Computed values

SrCaSn2O6 (Amm2) was studied in PBEsol+D3(BJ), where its m<sub>e</sub>* equals 0.31 m₀.
Within r²SCAN+SOC, HfPb (Cmcm, orthorhombic) is found to have a mean atomic volume of 24.2 A^3/atom.
Within TASK, TaNb4CN4 (P3m1) is found to have a calculated band-gap energy of 0.00 eV.
Within BEEF-vdW, ordered Mg<sub>0.75</sub>Zn<sub>0.25</sub>Se (R-3m, rhombohedral) is found to have an enthalpy of formation of -1.03 eV/atom.
ordered Mg<sub>0.75</sub>Zn<sub>0.25</sub>O (Imm2, orthorhombic) was studied in RS-DDH, where its calculated band-gap energy equals 5.36 eV.
Within HSE06 hybrid DFT, Ti<sub>2</sub>NbIn (Fm-3m, cubic) (remark: doubtful: it includes the strain energy of another functional's geometry) is found to have an enthalpy of formation of -0.11 eV/atom.
Within HSE06 hybrid DFT, HfPt<sub>2</sub>Ga (P6<sub>3</sub>/mmc, hexagonal) is found to have a calculated band-gap energy of 0.00 eV.
Within r2SCAN meta-GGA, BaCaMg (I4mm, tetragonal) (keeping the BaCaZn lattice) is found to have an average distance from each atom to its closest neighbor of 3.392 Å and an average distance from the Mg site to its 12 nearest neighbors of 3.603 Å.
Within DFT (PBEsol), Hf<sub>2</sub>NbAl (P4/mmm, tetragonal) (keeping the Hf<sub>2</sub>ZrAl lattice) is found to have a calculated band-gap energy of 0.00 eV.
Co4PtAl5 (P4/mmm) (+1.12% shear strain between [110] and [001]) was studied in r2SCAN meta-GGA (remark: without LO-TO splitting), where its ω<sub>max</sub>(Γ) equals 423 cm-1.
Zr3TiAg2Cu2 (I4mm) was studied in EAM (force field), where its isotropic shear modulus μ (Hill approximation) equals 31.29 GPa, its E<sub>VRH</sub> equals 85.51 GPa, its maximum phonon frequency at Γ (simulation cell) equals 229.1 cm-1, its excess enthalpy over a mechanical mixture of P4mm Ti<sub>2</sub>AgCu and P4mm Zr<sub>2</sub>AgCu equals -16.24 meV per atom, its Poisson's ratio (Hill) equals 0.366 and its longitudinal sound velocity v<sub>l</sub> (polycrystalline) equals 4.401 km/s.
chalcopyrite Ga<sub>0.5</sub>Al<sub>0.5</sub>P ((001) in-plane biaxial strain of +1.5%) was studied in GFN1-xTB (tight binding), where its mean atomic volume equals 22.2 A^3/atom.
Sn<sub>5</sub>C (P3m1, trigonal) was studied in r²SCAN+rVV10, where its density of states within about 0.2 eV of the Fermi energy equals 0.249 states/eV per atom.
Within r2SCAN meta-GGA, CaZn3Se3Te (R3m) is found to have a density of 4.610 g/cm3, an average distance from each atom to its closest neighbor of 2.509 Å, an a-axis length of 4.201 Å, a c lattice constant of 42.47 Å and an average distance from the Ca site to its 4 nearest neighbors of 2.826 Å.
bismuth tetroxide (C2/c, monoclinic) (uniaxial strain ∥ [001]: +3%) was studied in DFT (PBEsol), where its lowest optical phonon frequency at Γ (imaginary shown as negative) equals 54.21 cm-1, its ⟨ε<sub>∞</sub>⟩ equals 7.268 and its direction-averaged n(0) equals 2.696.
Within evGW@r²SCAN, CdIn2SiN4 (I-42m) is found to have a calculated band-gap energy of 1.66 eV.